Na6OTe2 (space group P-3m1, #164), temperature: 300, grain: 20
functional: Boltzmann equation in PBEsol
mean lattice thermal conductivity at 300 K by the Boltzmann equation in PBEsol: 0.98 W/(m K)
lattice thermal conductivity in its worst direction at 300 K by the Boltzmann equation in PBEsol: 0.91 W/(m K)
ratio of the best direction's lattice thermal conductivity to the worst's at 300 K by the Boltzmann equation in PBEsol: 1.23
mean width of the phonons, as a share of their frequency, at 300 K by the Boltzmann equation in PBEsol: 6.35 %
share of the lattice thermal conductivity that is tunnelling between modes at 300 K by the Boltzmann equation in PBEsol: 21.30 %
mean lattice thermal conductivity in grains of 20 nm at 300 K by the Boltzmann equation in PBEsol: 0.719 W/(m K)

intermetallic SrCu2Sn2 (space group C2/m, #12)
functional: r2SCAN+rVV10
bulk modulus: 66 GPa

β-Be(OH)2
functional: HSE06+D3
computed least direct gap: 7.69 eV
density: 2.02 g/cm³
energy above competing phases: 21 meV/atom
measured: density = 1.92 g/cm³ (behoite (β), natural mineral)

La2SiO5 (space group P21/c)
functional: Meep, on r2SCAN with the gap of HSE06
wire-grid extinction ratio at 193 nm: 1.9 dB
wire-grid transmittance at 193 nm: 86 %